DFT results

formula & space group & theory & mean Bader basin volume (C) [Å³] & mean Bader basin volume (H) [Å³] & mean Bader basin volume (O) [Å³] & mean Bader basin volume (N) [Å³] \\
\hline
C9H10N4O3 & P-1 & r2SCAN+rVV10 & 7.7 & 5.9 & 15.2 & 16.1 \\